amorphous InGaZnO4 of low density (5.53 g/cm³), O atom (bonded to 3 Ga and 1 Zn; 3.28 Å from the defect) at interstitial H (charge -1; as a hydroxyl; nearest metals In at 2.5 Å, In at 2.7 Å, Ga at 2.9 Å, In at 3.0 Å and Ga at 3.0 Å) by LAK on r²SCAN geometries (remark: such values missed their lab check; a learned potential made the glass; it may ionize in a larger cell; metals trap two of the electrons, and in HSE06 such forms are almost never as stable as charge +1) -> C_Q(¹⁷O) 3.76 MHz